With r²SCAN, we obtain for a-Al2O3 covered by crystalline IrRu, with 2 interfacial O atoms per nm² (remark: a learned potential made the glass; this method failed its lab check) an effective workfunction Φ_eff of 5.453 eV.

Calculations on a cubic ThO2(111)/cubic Rb2Te(111) junction with r2SCAN+rVV10 with HSE06 band edges yield a valence band lineup (ThO2 measured from Rb2Te) of -2.45 eV and a conduction band lineup (ThO2 measured from Rb2Te) of 1.06 eV.

With r2SCAN+rVV10, we obtain for hexagonal WS2(0001) deposited on rhombohedral ZnPdF6(01-12) a work of separation per unit area of 0.31 J/m^2, a minimum interfacial distance of 2.76 Å and an interfacial dipole of -2.21 eV.

With r2SCAN+rVV10, we obtain for P6/mmm BaAg5(0001) on P-3m1 Ba3MgNb2O9(0001) (remark: this method failed a lab check: work of separation) a work of separation per unit area of 1.34 J/m^2.